[r²SCAN] Si0.5Ge0.5(100)-(2×1), with one Cl on each dimer atom, recoil ejection of GeCl from the surface, kick 50° from the outward normal at a random open azimuth to the group GeCl as a whole, which has 2 Ge-Ge and 1 Ge-Si bonds to the surface and whose Ge lies 2.05 Å below the highest atom, 1.22 nm² cell at 0 K: mean Ge-Ge anchoring bond length, pre-kick = 2.45 angstrom, Ge–Si distance (bond to the surface, before recoil) = 2.47 angstrom, r(Ge–Cl) within the group, before the kick = 2.17 angstrom, net Bader (AIM) charge on the group in the pre-recoil state = -0.11 e
[r²SCAN] layered hexagonal (held flat) ZnO with Ti on 4.17% of the cation sites and compensating vacancies on 4.17% of the cation sites, stress-free, one quasi-random Zn44Ti2O48 cell (remark: not checked against measurements): energy referenced to the wurtzite polymorph = 79.6 meV per formula unit
[HSE06 on r²SCAN geometries] one Ca atom inserted into a silicon-rich a-SiN:H network containing 13% hydrogen, in charge state 0, mean value across supercells (remark: not checked against measurements; the glass is a bond-switching model; charge or spin leaves the guest in some cells; a lower path may be missing): ΔE‡ for 10 Å migration from the lowest-energy site = 2.50 eV
[harmonic transition-state theory on r²SCAN+rVV10//rev-vdW-DF2] bond-breaking step Si(CH3)2(CHCH2)* → Si(CH3)(CHCH2)* + CH3* on the Al/Cu-terminated (101) slab of θ-CuAl2 (remark: the same calculation in rev-vdW-DF2 missed its lab check on barriers; the surface itself rearranges): log10(k_rev/s⁻¹) at 300 °C, per site at unit coverages = 6.3
[DD-PBE0 on r²SCAN geometries] ordinary-density a-SiO2 from a bond-switching model, with one extra La atom, in the 0 charge state, mean over the most stable site of each cell (remark: not checked against measurements; the glass is a bond-switching model): solution energy relative to a free La atom = -3.05 eV
[rev-vdW-DF2] CH3CHC adsorbed on Al-terminated D023-ZrAl3(110): minimum adsorbate–surface C–Al distance = 1.96 angstrom, minimum adsorbate–surface C–Zr distance = 2.49 angstrom, longest C–C bond in the adsorbed species = 1.51 angstrom, longest C–H bond in the adsorbed species = 1.11 angstrom
[PBEsol on r²SCAN geometries] CoSi2 (space group Fm-3m), interstitial In (remark: not checked against measurements; it pushes an atom of Si off its site): solution energy of In relative to bulk In = 3.17 eV
[r²SCAN+rVV10] single Hf atom adsorbed on W(100) (remark: the slab's magnetism may be an artefact): d(ad–W), shortest, most stable site = 2.73 angstrom, height above the topmost atom of the clean surface at the most stable adsorption site = 1.58 angstrom, Bader charge at the most stable site = 0.66 e, Hirshfeld spin moment (absolute value) of the adsorbed atom at its global-minimum adsorption site = 0.02 Bohr magnetons
[r²SCAN+rVV10] clean Ir(111), band of the skeletal bend at CH bonded to two C and Ir (mixed with the symmetric Ir-C stretch of CH bonded to two C and Ir; the 4th highest in wavenumber of 4 such; 2 modes per cell) at the reacting site after the step RuCp2 → Ru(C5H5)* + C5H5*, cell area 1.0 nm² (remark: not checked against measurements; the product may have lower forms): infrared intensity per cell for polarization perpendicular to the surface = 0.0 km/mol
[GGA-PBEsol] α-cristobalite SiO2(101) with 4.9 single silanols per nm², band of the Hf-O stretch of O bonded to C and Hf (mixed with the O-C stretch of CH3 bonded to O; 2 modes per cell) at the reacting site before the step O-Hf(OMe)3* + H2S → O-Hf(OMe)2(SH)* + MeOH (earlier: Hf(OMe)4 monomer binds at O-H and loses OMe as MeOH), 1.6 nm² cell: average length of the stretching bonds = 1.958 angstrom
[r²SCAN] AlGaSeTe2 in a single α-In2Se3-type layer with bottom-up stacking Te, Al, Se, Ga, Te, polar form = the one with the fourfold metal at the bottom, this one polar too but AbBaC-stacked, on a lattice relaxed for itself (remark: not checked against measurements; the gap closes away from the polar form, so it's sensitive to the k-mesh; the polar form is unstable): energy relative to the polar phase = 8.74 meV per 5-atom cell
[rev-vdW-DF2] clean Mo(110), band of the symmetric Mo-N stretch of NH2 bonded to two Mo (one mode per cell) at the reacting site after the step NH3 → NH2* + H* (NH3 dissociates at a bond to H), cell area 1.1 nm² (remark: such values missed their lab check in r2SCAN+rVV10; the product may have lower forms): band position (harmonic approximation) = 508 cm⁻¹
[r²SCAN+rVV10] cubic zinc-blende AlN with 12.5% of the cations substituted by Ca and 12.5% by Sn, relaxed lattice parameters and positions (zero stress), one Al36Ca6Sn6N48 SQS, no configurational averaging (remark: not checked against measurements): a-axis lattice constant = 4.538 angstrom
[r²SCAN with HSE06 band edges] ordered AlSb0.125As0.875 (space group #216), argon interstitial, chemically ordered alloy, growth conditions giving the lowest formation energy, Δμ(Ar) = 0 eV with respect to elemental Ar (remark: a lower state may be missing; not checked against measurements): defect formation energy at the valence band maximum (q = 0) = 4.20 eV, defect formation energy with EF halfway between the VBM and CBM = 4.20 eV
[r²SCAN] amorphous In-Ga-Zn oxide (In:Ga:Zn = 1:4:1), Ga atom (with a share of the trapped electrons; neighbours O at 1.86, 1.92 and 1.99 Å; nearest metal Ga at 2.47 Å; 1.73 Å from the defect) at an O vacancy (charge 0; the missing O was bonded to 3 Ga; nearest metals Ga at 1.5 Å, Ga at 1.7 Å, Ga at 2.5 Å, Ga at 3.3 Å and Ga at 3.5 Å) (remark: not checked against measurements; a learned potential made the glass; with the core hole its sign may differ): initial-state Ga 1s binding energy relative to the average for gallium in the defect-free film = 0.02 eV, initial-state ΔBE(Ga 1s) vs. the same atom without the defect = -0.04 eV
[r²SCAN ΔSCF] diamond (C), molybdenum at a substitutional site, charge +2, atom: C with 4 C at 1.53 to 1.62 Å and 1 Mo at 2.17 Å, 2.2 Å from the defect (remark: such values missed their lab check; one k-point can split like atoms by about 0.3 eV): C 1s core-level shift (CLS) referenced to the ideal bulk crystal = 2.42 eV, initial-state contribution to the C 1s core-level shift relative to the perfect crystal = 2.73 eV, ΔEB(C 1s) due to final-state effects (vs. the pristine host) = -0.31 eV
[r²SCAN] zinc-blende ZnSe (space group F-43m), vacancy of Se next to interstitial H, charge -1, C2v symmetry, atom: the defect's H, with 2 Zn as neighbours (remark: the cell may be too small): Zn-H-Zn angle = 160 °
[HSE06] monoclinic ZrO2, defect pair of a vacancy on the oxygen sublattice and zirconium-site titanium, charge -1, spin 1/2, on the O site with 3 Zr at a mean 2.09 Å, about C1 symmetry, nucleus: O with 3 Zr at 2.12 to 2.20 Å and 1 Ti at 2.40 Å, 2.4 Å from the atom with the most spin: ¹⁷O principal hyperfine coupling constant (smallest in magnitude) = -5.23 MHz, intermediate-magnitude principal value of the ¹⁷O hyperfine tensor = -6.28 MHz, largest-magnitude principal value of the ¹⁷O hyperfine tensor = -7.67 MHz, core-polarization contribution to the ¹⁷O isotropic hyperfine coupling constant = 0.01 MHz
[PBEsol on r²SCAN geometries] Hf (space group P63/mmc), Ir migration by the interstitial mechanism (remark: not checked against measurements; a lower path may be missing; activation energies built on it missed their lab check): barrier to long-range 3D migration = 0.20 eV
[PBEsol on HSE06 geometries] wurtzite ZnO (space group #186), defect pair of a vacancy on the zinc sublattice and zinc-site silver, charge 0, spin 1/2, about Cs symmetry, nucleus: Zn with 4 O at 1.94 to 2.01 Å, 2.01 Å from the atom with the most spin, mean of 2 alike (remark: not a gapped ground state in this method; the isotropic part lacks core polarization): isotropic part of the zinc-67 hyperfine coupling = -12.4 MHz, axial hyperfine parameter b(⁶⁷Zn) (where A∥ = a + 2b) = -1.28 MHz
[harmonic transition-state theory on rev-vdW-DF2] reaction SiCl4* → SiCl3* + Cl* on Si-terminated IrSi(011) (axes b < a < c) precovered with 7.6 Cl per nm², surface cell area 1.57 nm² (remark: this method missed its lab check on clean surfaces' barriers; the barrier may be too high, as the path starts above the reactants' lowest state; the layer rearranges into a higher form than its reference, and a lower one may exist; may be too fast, as any rise to the separated fragments isn't counted): log10 k_fwd (s⁻¹) at 200 °C = -15.1, log10 k_fwd (s⁻¹) at 300 °C = -10.4, log10 k_fwd (s⁻¹) at 400 °C = -7.1, decadic logarithm of the reactive sticking coefficient at 300 °C in the absence of blocking by the layer = -23.6
[PBEsol on rescaled r²SCAN geometries] Os2Al3 (space group #139), self-supporting film (orientation (110), thickness 1.76 nm), thickness of 8 atomic planes: g(EF), electronic density of states per atom at the Fermi level = 0.709 states/(eV atom)
[HSE06] C on O's site near the interface of amorphous HfO2 on amorphous In3GaZn2O8, 0.5 Å into the amorphous In3GaZn2O8 from interface 1 (remark: one site in one model; one charge is only metastable; includes a wider rearrangement of the stack; this method missed its lab check): defect level (+2/+1) above EV of a-In3GaZn2O8 = 3.53 eV
[r²SCAN] (V_O + H) complex near the interface of an amorphous Al2O3 layer on ZnO(11-20), in the amorphous Al2O3, 0.5 Å away from interface 1 (remark: one site in one model; one charge is only metastable; the passivant doesn't stay bonded at the defect; its depth differs with its charge; the same calculation in HSE06 missed its lab check): +3/+1 trap level above the ZnO valence band edge = 1.55 eV
[r²SCAN+rVV10] regular Si-N bond at the nitrogen-treated SiO2/4H-SiC interface, polar faces, 1.2 Å into the 4H-SiC from interface 2, the C face, (000-1), of 4H-SiC against nitrided SiO2, total charge 0, reaction: Si-N + H2 → Si-H + H-N (remark: one path at one site in one model; not checked against measurements): activation barrier in the forward direction = 1.81 eV, Ea,rev = 0.68 eV, reaction energy ΔEr (EFS − EIS) = 1.14 eV
[r²SCAN] interstitial H in amorphous Sn-Zn oxide (Sn:Zn = 1:2), 154-atom sample no. 3, Fermi level at the conduction band minimum, against ½H2 (remark: a learned potential made the glass; not checked against measurements): defect formation energy at the lowest-energy site, q = +1 = -1.12 eV, ΔEf(q = -1) at the lowest-energy site, with q = -1 limited to the hydride = 0.75 eV
[HSE06] zinc-blende InP (space group F-43m), Ga on P's site, in its lowest form at each charge: lowest eigenvalue of the elastic dipole tensor in charge state -1, with the Fermi level at the VBM (positive for lattice expansion) = 0.7 eV, elastic dipole P_mid (intermediate eigenvalue, positive for outward expansion of the crystal), charge -1, EF = VBM = 6.4 eV, P1 in the -1 charge state for EF = Ev (elastic dipole principal values ordered P1 ≥ P2 ≥ P3, positive for dilatation of the crystal) = 6.4 eV
[LAK with a full core hole on r²SCAN geometries] amorphous InGaZnO4 of low density (5.53 g/cm³), O atom (of a hydroxyl; neighbours Ga at 2.03 Å (which has 5 O), In at 2.08 Å (4 O); H at 0.981 Å; 0.98 Å from the defect) at interstitial H (charge +1; as a hydroxyl; nearest metals Ga at 2.4 Å, In at 2.7 Å, Ga at 2.8 Å, Zn at 2.9 Å and In at 3.5 Å), 1 eV broadening, energy scale calibrated to ZnO's measured peak (remark: not checked against measurements; a learned potential made the glass): absolute height of the 1st of 3 peaks in the oxygen K-edge absorption spectrum = 0.32 Mb, absolute height of the 2nd of 3 peaks in the oxygen K-edge absorption spectrum = 1.45 Mb, O K-edge NEXAFS cross section at the 3rd of 3 maxima = 0.47 Mb
[harmonic transition-state theory on optB88-vdW//rev-vdW-DF2] elementary step CH3C(CH2)NC(CH2)NC(CH3)CH3* → CH3C(CH2)NC(CH2)NC(CH2)CH3* + H* on the Al/Cu-terminated η2-CuAl(001) surface, with cell axes ordered b < c < a (remark: the same calculation in rev-vdW-DF2 missed its lab check on barriers): log10 k_fwd (s⁻¹) at 200 °C = 3.9, log10 k_fwd (s⁻¹) at 300 °C = 5.6, log10 k_fwd (s⁻¹) at 400 °C = 6.9, log10(k_rev/s⁻¹) at 300 °C, per site at unit coverages = 4.2
[r²SCAN] an O vacancy with added NH near the interface of amorphous La2O3 on amorphous SiO2, 1.8 Å into the amorphous La2O3 from interface 1 (remark: one site in one model; the defect moves or rebonds away from this site; a lower structure may be missing; not checked against measurements): ΔE_pass vs. gas-phase N2 and H2 molecules, negative if exothermic, EF at the mid-gap of a-La2O3 = 0.35 eV, NH3 passivation energy with H2 as by-product, negative when exothermic, Fermi level mid-gap in amorphous La2O3 = 1.34 eV
[r²SCAN ΔSCF on r²SCAN+rVV10 geometries] bare Si(111), with adatoms and rest atoms (2×2), O atom (in ClMoO2; bonded to Mo, and to Si of the surface; one of 2 alike) of reacted MoO2Cl2 (split into ClMoO2 (on Si) and Cl (on Si)), coverage 0.65 per nm² (remark: its lab check passed, but had no case like this; the real surface's full reconstruction is left out; other products may be lower; less sure, as electrons probably drifted into a level that the hole pulls down): O 1s core-level binding energy (CLBE, from the surface's pre-adsorption vacuum level, aligned to one measured peak) = 535.63 eV
[r²SCAN] amorphous multicomponent oxide with In, Ga and Zn cations in a mole ratio of 3:2:1, Ga atom (bonded to 4 O; 3.13 Å from the defect) at an O vacancy with one H 2.9 Å away (charge -1; as H on metal; the missing O was bonded to 1 In, 1 Ga and 2 Zn; the metals nearest to the vacant site are Ga at 1.7 Å, In at 1.9 Å, Zn at 2.2 Å, Zn at 2.3 Å and In at 3.6 Å) (remark: not checked against measurements; a learned potential made the glass; it may ionize in a larger cell; metals trap two of the electrons, and in HSE06 such forms are almost never as stable as charge +1; without the cell's charged background, about 0.2 eV higher per unit of positive charge; with the core hole its sign may differ): initial-state Ga 1s binding energy relative to the average for gallium in the defect-free film = 0.02 eV, initial-state ΔBE(Ga 1s) vs. the same atom without the defect = 0.05 eV